At the RPBE at r²SCAN's lattice level, a N_Te center in cubic zinc telluride (q = -1, point group Td) shows a mean N–Zn distance over 4 neighbors of the defect N atom in a 64-site cell with one k-point of 2.004 Å.